Simulation summary

[DFT (r2SCAN)] SnNaF2Br(010) slab (space group No. 11), 4.0 Å thick: electron affinity = 1.69 eV